Computed values

With DFT (PBEsol), we obtain for Sc3BiTe2 in No. 71 an E_f of -1.03 eV atom⁻¹.
Calculations on V2WMoS8 in No. 44 with OFR2 yield a N(E) within ~0.4 eV of EF of 0.206 states/eV per atom, a spin polarisation near the Fermi level of -47.15 % and a maximum local spin moment of 0.885 μ_B.